First-principles data

| Crystal | Space group | System | Method | Result |
|---|---|---|---|---|
| MgZnO2 | R-3m | -1.5% uniaxial strain along [0001] | PBEsol | energy relative to the unstrained cell 1.828 meV/atom; uniaxial stress, positive in tension -4.075 GPa |
| zinc-blende SiGe | - | (001) plane strained biaxially by -1.5% | WC | energy relative to the unstrained cell 4.673 meV/atom; mean in-plane stress, positive in tension -2.397 GPa |